Calculated properties

When the (110) surface of tetragonal RuPt2Ni2Al5 [P4mm, tetragonal] (6.4 Å film) is calculated with HSEsol+SOC (remark: doubtful: it includes the strain energy of another functional's geometry), the specific surface energy is 1.81 J/m².

When the (110) surface of cubic BaB6 [Pm-3m, cubic] (9.0 Å film) is calculated with vdW-DF3-opt1 (remark: doubtful: it includes the strain energy of another functional's geometry), the specific surface energy is 2.89 J/m².

When the (110) surface of orthorhombic Cu2HgSnS4 [Pmn21, orthorhombic] (10.1 Å film) is calculated with r²SCAN, the specific surface energy is 0.25 J/m².

When the (100) surface of tetragonal TiMo2Ga2 [P4/mbm, tetragonal] (10.0 Å film) is calculated with r²SCAN, the specific surface energy is 2.76 J/m².

When the (010) surface of orthorhombic V3WRu2 [Cmmm, orthorhombic] (12.7 Å film) is calculated with LDA (remark: doubtful: it includes the strain energy of another functional's geometry), the specific surface energy is 3.36 J/m².

When the (101) surface of Co2Pt3Cu [P4/mmm] (5.2 Å film) is calculated with PBEsol+SOC (remark: doubtful: it includes the strain energy of another functional's geometry), the specific surface energy is 2.23 J/m².

We ran r²SCAN on the (110) surface of tetragonal BaGeAs2 [I-42d, tetragonal] (7.9 Å film) and found that its specific surface energy is 0.43 J/m².

When the (100) surface of TiTaCu [P4/nmm] (8.0 Å film) is calculated with EAM (force field), the specific surface energy is 1.88 J/m².

When the (11-20) surface of rhombohedral Co2AgAl4 [R-3m, rhombohedral] (4.2 Å film) is calculated with r²SCAN (remark: doubtful: it includes the strain energy of another functional's geometry), the specific surface energy is 1.52 J/m².

We ran r²SCAN on the (101) surface of tetragonal Mg4ScZn5 [P4/mmm, tetragonal] (12.8 Å film) and found that its specific surface energy is 1.15 J/m².

We ran LDA on the (11-20) surface of Ti4SnN2O [P-6m2] (4.6 Å film) (remark: doubtful: it includes the strain energy of another functional's geometry) and found that its specific surface energy is 2.25 J/m².

We ran MACE-MPA-0 (machine-learned potential) on the (100) surface of tetragonal MgYSn2 [I4/mmm, tetragonal] (6.8 Å film) and found that its specific surface energy is 0.64 J/m².